DFT results

formula; system; theory; remark; interstitial segregation energy from bulk TaN at the lowest-energy segregation site (negative if exothermic) [eV]
interstitial Cu at the (10-11) twin boundary in WC-type TaN; one solute atom per 0.90 nm²; PBEsol; not checked against measurements; -2.76